First-principles data

Task: estimate the rev-vdW-DF2 result for Co(CH2CHCH2)(CO)3 on the mixed aluminum/cobalt-terminated CoAl (110) surface.
Answer: shortest C–Co bond length between adsorbate and surface 2.03 Å, shortest C–Al bond length between adsorbate and surface 2.27 Å, shortest H–Co bond length between adsorbate and surface 1.78 Å, maximum Co-C bond length within the adsorbate 2.14 Å, largest C-C bond length inside the adsorbate 1.47 Å and Co–H bond distance in the adsorbate 1.83 Å